DFT results

| formula | case | theory | remark | Ni 2p3/2 binding energy shift relative to the substrate peak [eV] |
|---|---|---|---|---|
| clean (010) face of orthorhombic NiSi (Pnma, shortest axis b) | surface Ni atom (bonded to 4 Si, and to O of the adsorbate; 0.1 Å above the adsorbate-free surface's top heavy atom) beside intact adsorbed acetic acid, adsorbate coverage of 0.89 per nm² | PBEsol ΔSCF on r2SCAN+rVV10 geometries | its lab check passed, but had no case like this; the thin slab distorts; the surface is metastable, as it has a lower form; at best metastable, as a reacted form is lower | -0.93 |